First-principles data

[r2SCAN meta-GGA] Zn at the symmetric Σ7 [-111] tilt grain boundary on the (321) plane in bcc Mo, segregation site: most compressed Mo, boundary area per solute atom = 0.93 nm² (remark: this method missed its lab check): energy change on moving the solute from a substitutional site in bulk Mo to the segregation site = -0.70 eV
[HSE06 hybrid DFT] polar orthorhombic (Pca21) ZrO2 with Sb on 6.25% of the cation sites and compensating vacancies on 1.56% of the O sites, cell and ions relaxed to zero stress, single Zr30Sb2O63 SQS cell, single-domain state, 1 along the long axis, 3 along P measured from the fluorite phase (remark: not checked against measurements): d33 = -1.2 pm/V, d31 = -4.4 pm/V, d32 = -2.4 pm/V, d15 = -4.8 pm/V, d24 = 7.3 pm/V, d33,f (clamped film, along c) = -3.14 pm/V
[LAK on r2SCAN geometries] am-InGaZnO4, O atom (bonded to 2 Ga and 1 Zn; 2.81 Å from the defect) at interstitial H (charge -1; as H on metal; nearest metals Zn at 1.6 Å, Ga at 1.7 Å, Zn at 3.0 Å, Zn at 3.2 Å and Ga at 3.3 Å) (remark: such values missed their lab check; a learned potential made the glass; usually not the lowest form at this charge): ¹⁷O quadrupolar coupling constant C_Q = 4.90 MHz
[HSE06 + transition-state theory with a kT/h prefactor] a regular O atom near the interface of amorphous Al2O3 on amorphous InGaZnO4, 0.6 Å into the amorphous Al2O3 from interface 1, total charge +1, reaction: O-H → H on another O, sought towards the channel's middle (remark: one path at one site in one model; not checked against measurements): lg(kf/s⁻¹), ZPE-corrected, at 125 °C = 8.1, lg(kf/s⁻¹), ZPE-corrected, at 400 °C = 10.3, log10(k_reverse [s⁻¹]) at 125 °C, incl. ZPE = -6.4, log10(k_reverse [s⁻¹]) at 400 °C, incl. ZPE = 1.7
[scalar-relativistic Hartree-Fock] an isolated pair of neutral Rb and Ta atoms, lowest electronic state found, head-on collision, by centre-of-mass energy (remark: not checked against measurements): turning-point distance for a collision energy of 300 eV = 0.939 Å, turning-point distance for a collision energy of 1000 eV = 0.688 Å, turning-point distance for a collision energy of 3000 eV = 0.509 Å
[CCSD(T)//ωB97X-D3(BJ)] gas-phase ion-pair formation e⁻ + 4-MeC6H4NH2 → C7H7⁺ (SMILES Cc1cc[c]cc1) + NH2⁻ + e⁻, parent molecule: 4-methylaniline (remark: not checked against measurements): thermochemical threshold at 0 K = 11.78 eV
[r2SCAN+rVV10//rev-vdW-DF2] SiH3-covered Si/Ti-terminated Ti5Si3(0001), slab cell with a surface area of 1.44 nm² (remark: not checked against measurements; run without spin, with rev-vdW-DF2's change with spin added; the program warned about an electronic state): mean formation energy per adsorbate at 0.7 per nm², against SiH4(g) and H2(g) = -2.20 eV, mean formation energy per adsorbate at 2.8 per nm², against SiH4(g) and H2(g) = -1.84 eV, mean formation energy per adsorbate at 3.5 per nm², against SiH4(g) and H2(g) = -1.60 eV, mean formation energy per adsorbate at 6.3 per nm², against SiH4(g) and H2(g) = -1.08 eV
[r2SCAN+rVV10//rev-vdW-DF2] C2H4(ads) → 2 CH2(ads) on Mo5Si3(110) with Si termination (remark: not checked against measurements): ΔE of reaction with adsorbates at infinite separation = 0.23 eV
[rev-vdW-DF2] Nb(cyclo[CCHCHCHCH])(CO)4 adsorbed on Si-terminated NbSi2(10-12) (remark: the surface itself rearranges; some starts fell apart, so it may be short-lived): max. Nb-C bond length (adsorbate) = 2.48 Å, max. C-C bond length (adsorbate) = 1.45 Å, max. C-O bond length (adsorbate) = 1.36 Å
[CCSD(T)//ωB97X-D3(BJ)] process e⁻ + RuF(NH2) → RuF⁻ + NH2 (DEA, gas phase) (remark: not checked against measurements): thermochemical threshold at 0 K = 1.94 eV
[RPBE//rev-vdW-DF2] decomposition of adsorbed SiClN(C(CH3)(NCH3))(CH3) to adsorbed Me-amd and SiCl on Si-terminated IrSi(011) (lattice parameters b < a < c), Me-amd: N,N'-dimethylacetamidinate (remark: not checked against measurements): ΔE of reaction with adsorbates at infinite separation = 0.18 eV
[optB88-vdW//rev-vdW-DF2] conversion of adsorbed Mo(NH3)Cl5 to adsorbed Mo(HCl)(NH2)Cl4 on Mo/N-terminated β-Mo2N(001) (remark: this method puts whole depositions too far uphill): ΔE of reaction with adsorbates at infinite separation = 2.18 eV
[HSE06 hybrid DFT] an adatom of Au on free-standing monolayer SnS (puckered) (remark: such values missed their lab check): E(+/0) - E_VBM = 1.15 eV, E_CBM - E(+/0) = 1.08 eV, absolute (+1/0) transition level (vacuum level = 0) = -4.06 eV, E(0/-) - E_VBM = 1.31 eV, E_CBM - E(0/-) = 0.92 eV, absolute (0/-1) transition level (vacuum level = 0) = -3.90 eV
[r2SCAN+rVV10] a-Si3N4 with 4.3 NH2/nm² and 4.3 NH/nm², reaction [C6H5S]* + HfCl4 → Cl* + [C6H5S]HfCl3 at a full inhibitor layer of benzenethiol (bound by PhSH + NH2* → C6H5S* + NH3; 3.4 per nm²), in-plane cell area 1.16 nm² (remark: not checked against measurements; its edge-sharing tetrahedra may be unusually reactive; one patch of a glass that a learned potential made; the slab has a lower form): saddle-point energy relative to the isolated reactants = 1.63 eV, ΔE‡ (from the adsorbed state) = 2.09 eV, reaction energy from the separated reactants to the adsorbed products = 0.15 eV, reaction energy between isolated reactants and isolated products = 0.56 eV
[rev-vdW-DF2 on r2SCAN+rVV10 geometries] one Ni atom on free-standing pristine monolayer GaSe (remark: not checked against measurements): activation energy for penetration of the sheet from its lowest-energy site = 1.33 eV
[r2SCAN+rVV10] a free-standing (201) film of 7 cation layers cut from antipolar orthorhombic (Pbca) Hf0.5Zr0.5O2, indexed on a 10.0 × 5.2 × 5.1 Å cell, Hf and Zr in alternate planes, bare (remark: not checked against measurements): cation interlayer distance d_1,2, counted from the higher-vacuum-level face = 1.708 Å, cation interlayer distance d_2,3, counted from the higher-vacuum-level face = 1.752 Å, cation interlayer distance d_3,4, counted from the higher-vacuum-level face = 1.782 Å, cation interlayer distance d_4,5, counted from the higher-vacuum-level face = 1.769 Å, cation interlayer distance d_5,6, counted from the higher-vacuum-level face = 1.781 Å, cation interlayer distance d_6,7, counted from the higher-vacuum-level face = 1.687 Å
[optB88-vdW//rev-vdW-DF2] breakdown of CNC(CH3)NC already adsorbed on rhodium (111) into CH3CNC* and CN* (remark: the same calculation in rev-vdW-DF2 missed its lab check): ETS − EIS, with the adsorbed reactant as initial state = 1.88 eV
[r2SCAN meta-GGA] gallium mononitride, N-Ge pair (N_i–Ge_Ga), charge 0, Cs symmetry, local vibrational mode: the 3rd highest of 5: harmonic frequency = 858 cm-1, localised-mode wavenumber in the harmonic approximation for ¹⁵N rather than ¹⁴N on the defect's N site = 833 cm-1
[CCSD(T)//ωB97X-D3(BJ)] ion-pair production in the gas phase (e + Co(SiH3)(CO)2 → Co(CO)2⁺ + SiH3⁻ + e) (remark: not checked against measurements; a ground state's spin is unsure): thermochemical threshold at 0 K = 7.48 eV
[r2SCAN on r2SCAN+rVV10 geometries] bare (0001)-oriented cobalt surface, surface Co atom (bonded to 9 Co, and to S of the adsorbate; level with the adsorbate-free surface's top heavy atom) beside reacted MeSO3H (split into CH3O2S (on Co) and OH (on Co)), at a coverage of 1.19/nm² (remark: other products may be lower): ground-state q_Bader(Co) = -0.02 e, final-state Bader charge of Co, including the core-hole charge = -0.10 e, Co local magnetic moment (spin part, ground state) = 1.50 μ_B, on-site spin magnetic moment μs of Co (XPS final state, with core hole) = 0.40 μ_B
[optB88-vdW//r2SCAN+rVV10] bare Ru(0001), tricarbonyl(trimethylenemethane)ruthenium adsorbed, 1.01 nm² cell (remark: not checked against measurements; the adsorbed molecule has a nearly broken bond): energy change on adsorption of the intact molecule (negative if bound) = -3.20 eV
[harmonic transition-state theory on rev-vdW-DF2] reaction Ti(HI)N* → TiN* + HI* on N/Ti-terminated TiN(100) (remark: this method missed its lab check on barriers): 200 °C forward rate constant, log10(k/s⁻¹) = 8.8, 300 °C forward rate constant, log10(k/s⁻¹) = 9.6, 400 °C forward rate constant, log10(k/s⁻¹) = 10.1, log10 of the reverse rate coefficient in s⁻¹ per surface site at 300 °C, for unit coverages of the reacting species = 12.9
[HSE06 hybrid DFT] oxygen vacancy near the a-Al2O3/a-InGaZn4O7 interface, layer: amorphous InGaZn4O7, distance from interface 1: 5.0 Å, bonded atoms: 1 Ga + 3 Zn (remark: one site in one model): total spin magnetization in charge state 0 = 0.00 μ_B, shortest interatomic distance across the vacant site, Ga-Zn, for charge state q = 0 = 2.50 Å
[HSE06 on r2SCAN geometries] amorphous Ga-Zn-O with Ga:Zn = 1:1, Ga atom (bonded to 4 O; 3.31 Å from the defect) at an O vacancy (charge +2; the missing O was bonded to 1 Ga and 3 Zn; nearest metals Zn at 2.0 Å, Zn at 2.3 Å, Zn at 2.5 Å, Ga at 3.2 Å and Ga at 3.2 Å) (remark: such values missed their lab check; a learned potential made the glass; includes a lasting rearrangement of the glass): ⁷¹Ga quadrupole coupling C_Q (eQV_zz/h) = -29.3 MHz
[LDA on rescaled PBEsol geometries] aluminium(221) slab [No. 225], off-cut from (111), not reconstructed (remark: not checked against measurements): surface energy per unit area = 1.12 J/m2; vs experiment: Al (fcc, Fm-3m): mean surface energy 1.1 J/m²
[ωB97M-V//ωB97X-D3(BJ)] electron-impact fragmentation of CHBr gas into the cation CH⁺ and the atomic anion Br⁻ (remark: not checked against measurements; a ground state's spin is unsure): thermochemical threshold at 0 K = 10.74 eV
[r2SCAN meta-GGA] fcc Ir(111)/N-terminated rocksalt TiN(111)/fcc Ir(111) heterostructure with a TiN thickness of 11 atomic planes, bottom-to-top order, 16:13:16 commensurate interface supercell (surface cells per layer), max. strain 0.5%, layer-to-layer twist of close-packed rows 14°, then 14°, top and bottom electrodes aligned (remark: an idealized interface; a lower structure may exist): Bader charge transfer per unit area, bottom Ir (positive when this Ir donates electrons) = 3.1 e/nm², Bader charge per area on the TiN (positive = electron deficit) = -6.3 e/nm², Bader charge transfer per unit area, top Ir (positive when this Ir donates electrons) = 3.1 e/nm²
[PBE0-D3(BJ)] gas-phase reaction LuMe3 → LuMe2 + Me: R(Lu-C_LG) in the reactant, LG = leaving group = 2.293 Å, total bond order to the leaving ligand (Wiberg-Mayer analysis) = 0.81, relaxed force constant of the breaking bond = 149 N/m, net Bader charge on the leaving group in the reactant = -0.65 e, De to unrelaxed fragments = 317 kJ/mol
[r2SCAN-D4//PBE0-D3(BJ)] gas-phase reaction SiH2(py) → SiH2 + pyridine, py: pyridine (remark: not checked against measurements): BDE at 298 K = 154.3 kJ/mol
[GGA-PBEsol] moly disilicide [No. 139], substitutional Al on the Si site (AlSi) (remark: not checked against measurements): ΔEf relative to the most stable Al site (Mo-rich limit set by E_f = 0 for a native defect) = 0.00 eV, ΔEf relative to the most stable Al site (Si-rich limit set by E_f = 0 for a native defect) = 1.49 eV, ΔEf relative to the most stable Al site (midpoint chemical potentials) = 0.00 eV
[DLPNO-CCSD(T)/CBS//B3LYP-D4 plus ωB97M-V/SMD solvation] Ge-H scission by OH⁻ (aq., Ge(SiH3)F2-H cluster for SiGe), 3 extra explicit H2O, [etchant] = 1 M, associative alternative to the lowest pathway found (remark: this method missed its lab check; rough, as a constrained structure stands in for a saddle; ωB97M-V's barriers for Ge and SiGe are far above those from measured etch rates): Δ‡G at 25 °C (greatest increase from the reactants or any preceding local minimum) = 141.1 kJ/mol
[r2SCAN meta-GGA] a-In–Ga–Zn–O with cation ratio In:Ga:Zn = 1:1:4, Zn atom (with a share of the trapped electrons; neighbours O at 1.95, 2.00 and 2.06 Å; nearest metal In at 2.68 Å; 2.48 Å from the defect) at interstitial H (charge -1; as a hydroxyl; nearest metals Ga at 2.4 Å, Zn at 2.5 Å, Zn at 2.6 Å, Ga at 2.8 Å and Ga at 3.0 Å) (remark: such values missed their lab check; a learned potential made the glass; it may ionize in a larger cell; metals trap two of the electrons, and in HSE06 such forms are almost never as stable as charge +1): ⁶⁷Zn quadrupole coupling constant (C_Q) = 19.4 MHz, EFG asymmetry parameter η = 0.45